First-principles data

Task: estimate the r²SCAN+rVV10 result for the removal of one surface atom as TiBr4(g) on bare anatase TiO2(001) after bromine-for-oxygen substitution (5.5 O nm⁻² replaced, Br:O exchange ratio 2:1) (1.28 nm² cell) (remark: not checked against measurements; a rebuilt layer, which a real surface needn't reach; an upper bound; the starting surface has a lower form).
Answer: ΔE_removal at the most favorable site found, with any ligands drawn from the surface 0.56 eV

Q: What does HSE06//r²SCAN+rVV10 give for the removal of one surface atom as GeH4(g) on H-passivated Ge(111) slab, one H per top Ge atom, with 6.4 H per square nanometre adsorbed on it (1.25 nm² cell) (remark: not checked against measurements; a rebuilt layer, which a real surface needn't reach; an upper bound)?
A: The ΔE_removal at the most favorable site found, with any ligands drawn from the surface is 0.74 eV.

Task: estimate the rev-vdW-DF2//r²SCAN+rVV10 result for the removal of one surface atom as Ir(g) on N-covered Ir(100) at a coverage of 13.6 N atoms/nm², starting from the clean surface (1.18 nm² cell) (remark: not checked against measurements; a rebuilt layer, which a real surface needn't reach; an upper bound).
Answer: ΔE_removal at the most favorable site found, with any ligands drawn from the surface 8.94 eV

Q: What does rev-vdW-DF2//r²SCAN+rVV10 give for the removal of one surface atom as Ag(g) on F-covered Ag(100) at a coverage of 0.8 F atoms/nm², starting from the clean surface (1.33 nm² cell) (remark: not checked against measurements; an upper bound)?
A: The ΔE_removal at the most favorable site found, with any ligands drawn from the surface is 3.13 eV.

Task: estimate the r²SCAN+rVV10 result for the removal of one surface atom as AuH(g) on H-covered Au(100) at a coverage of 0.7 H atoms/nm², starting from the clean surface (1.34 nm² cell) (remark: not checked against measurements; an upper bound).
Answer: ΔE_removal at the most favorable site found, with any ligands drawn from the surface 3.21 eV

Q: What does RPBE//r²SCAN+rVV10 give for the removal of one surface atom as Pd(g) on O-covered Pd(111) at a coverage of 7.6 O atoms/nm², starting from the clean surface (0.79 nm² cell) (remark: not checked against measurements; a rebuilt layer, which a real surface needn't reach; an upper bound; its electronic state is in doubt; r2SCAN+rVV10's magnetism here may be an artefact)?
A: The ΔE_removal at the most favorable site found, with any ligands drawn from the surface is 3.25 eV.

Task: estimate the HSE06//r²SCAN+rVV10 result for the removal of one surface atom as AlBr3(g) on initially bare amorphous Al2O3, after adsorbing 2.7 HBr per nm² (1.11 nm² cell) (remark: not checked against measurements; a rebuilt layer, which a real surface needn't reach; an upper bound; one patch of a glass that a learned potential made).
Answer: ΔE_removal at the most favorable site found, with any ligands drawn from the surface 6.38 eV

Task: estimate the RPBE//r²SCAN+rVV10 result for the removal of one surface atom as GeH2(g) on H-passivated Si0.5Ge0.5(100)-2×1 (1 H/dimer atom) at an added O coverage of 19.6 atoms nm⁻² (1.23 nm² cell) (remark: not checked against measurements; a rebuilt layer, which a real surface needn't reach; an upper bound; one random arrangement of the alloy).
Answer: ΔE_removal at the most favorable site found, with any ligands drawn from the surface 2.20 eV